DFT results

HSE06, without spin-orbit coupling run on MgCrO4 in Cmcm finished: calculated photodiode band gap = 3.78 eV
HSE06, without spin-orbit coupling run on X2-Sc2SiO5 finished: calculated photodiode band gap = 6.43 eV
HSE06, without spin-orbit coupling run on Ca2VN3 in #15 finished: calculated photodiode band gap = 2.74 eV
HSE06, without spin-orbit coupling run on Dy3AlS6 in Cmc21, wavelength: 355, thickness: 2000, diameter: 80, bias: 5, gap: HSE06, bands: semilocal (remark: 4f levels left out) finished: calculated photodiode band gap = 3.17 eV